Simulation summary

Task: estimate the LAK on r2SCAN geometries result for an O atom (bonded to 1 In, 1 Ga and 2 Zn; 2.73 Å from the defect) at interstitial H (charge -1; as H on metal; nearest metals In at 2.0 Å, In at 2.0 Å, Zn at 2.4 Å, Zn at 2.9 Å and In at 3.1 Å) in a-InGaZnO₄ (low density, 5.53 g/cc) (remark: such values missed their lab check; a learned potential made the glass; usually not the lowest form at this charge).
Answer: quadrupole coupling C_Q of ¹⁷O -2.53 MHz